Computed values

monoclinic Rb$_{2}$SrCaAsP [Pm], uniaxial strain ∥ [100]: +1.5% | r2SCAN+D3(BJ) | harmonic average of the effective mass of holes over crystal directions 1.174 m_e
trigonal Mg$_{3}$Zn$_{3}$S$_{2}$Se$_{4}$ [P3m1], at a pressure of 1 GPa | PBEsol | harmonic average of the effective mass of holes over crystal directions 0.397 m_e